Computed values

[DFT (r2SCAN)] K5HfO3N in Pbca: computed least direct gap = 1.46 eV
[DFT (r2SCAN)] Ca2CuSe3 in P3m1: density = 4.39 g/cm³, energy above competing phases = 28 meV/atom, cohesive energy = 4.20 eV/atom, states at Fermi level = 0.24 per eV per atom
[DFT (r2SCAN)] Zr2Ge3 in I-4m2: volume = 18.5 Å³/atom
[r2SCAN, with a whole hole] VPdSi in Pnma, element: Si, hole: whole: cross-section at the first peak of the Si K edge with a whole hole = 0.237 Mb